{"compound": "adsorbate-free m-ZrO2(-111)", "system": "reaction Zr* + GeCl4(g) → [1 Ge in Zr's place]* + ZrCl4(g) at a top Zr atom (originally bonded to 6 O), 1.33 nm² cell", "method": "RPBE//r²SCAN+rVV10", "remark": "not checked against measurements", "ΔE_rxn of the conversion [eV]": 1.80}
{"compound": "bare α-Al2O3(0001)", "system": "reaction Al* + B(CH3)3(g) → [1 B in Al's place]* + Al(CH3)3(g) at a top Al atom (originally bonded to 3 O), 1.37 nm² cell", "method": "r²SCAN+rVV10", "remark": "not checked against measurements", "ΔE_rxn of the conversion [eV]": 0.93}